The reaction O-H* + Hf(NEtMe)4 → O-Hf(NEtMe)3* + HNEtMe (Hf(NEtMe)4 = tetrakis(ethylmethylamido)hafnium) on hydroxylated monoclinic HfO2(-111) slab with a terminal OH density of 2.3 nm⁻² and a bridging OH density of 2.3 nm⁻² (1.31 nm² cell) was studied in optB88-vdW//r2SCAN+rVV10 (remark: r2SCAN+rVV10 missed its lab check on barriers), where its energy barrier with respect to the adsorbed state equals 0.23 eV and its transition-state energy relative to the separated reactants equals -2.03 eV.

Within r2SCAN+rVV10, the reaction [C8H17S]* + Ru(tmm)(CO)3 → [C8H17S]Ru(tmm)(CO)2* + CO (Ru(tmm)(CO)3 = tricarbonyl(trimethylenemethane)ruthenium) at a full inhibitor layer of 1-octanethiol (bound by OctSH → C8H17S* + ½ H2; 5.6 per nm²), less one molecule per cell, on bare (100) face of TiN (1.78 nm² cell) (remark: not checked against measurements; from a constrained structure, not a true saddle; its electronic state is in doubt; the reference layer relaxed to a lower form) is found to have an energy barrier with respect to the adsorbed state of 3.30 eV.